First-principles data

When an interstitial N atom (N(i)) in m-ZrO2 (charge +2, spin 1/2, about C1 symmetry, nucleus: Zr with 7 O at 2.02 to 2.26 Å and 1 N at 2.61 Å, 2.61 Å from the atom with the most spin) is calculated with HSE06 hybrid DFT, the quadrupole interaction constant eQV_zz/h for zirconium-91 is 40.2 MHz, the electric field gradient asymmetry parameter is 0.83, the Voronoi spin population of the atom is 0.001 electrons, the PAW-sphere s spin population of the atom is 0.001 electrons and the atomic d spin population ρd (PAW sphere) is -0.001 electrons.